{"compound": "bare monoclinic HfO2(001)", "system": "S atom (bonded to 2 H, and to Hf of the surface; donating an H bond to O) of intact adsorbed H2S, coverage 0.95 per nm²", "method": "HSE06 ΔSCF on r²SCAN+rVV10 geometries", "remark": "its lab check passed, but had no case like this; the surface is metastable, as it has a lower form; at best metastable, as a reacted form is lower", "S 2p3/2 binding energy (referenced to the vacuum level of the adsorbate-free surface, calibrated to one measured line) [eV]": 169.58}
{"compound": "bare TiN(100) surface", "system": "S atom (bonded to O) of intact adsorbed SOCl2, coverage 0.86 per nm²", "method": "RPBE ΔSCF on r²SCAN+rVV10 geometries", "remark": "its lab check passed, but had no case like this; partly dissociated, with a bond stretched by over 18%; at best metastable, as a reacted form is lower", "binding energy of the S 2p3/2 photoemission line (zero at the Fermi level, calibrated using one measured line) [eV]": 162.60}